First-principles data

crystal & space group & system & functional & energy relative to the unstrained cell [meV/atom] & mean in-plane stress, positive in tension [GPa] \\
\hline
Al$_2$GaN$_4$Sc & Cmmm, orthorhombic & +1% equibiaxial strain in (100) & mBEEF & 3.123 & 5.597 \\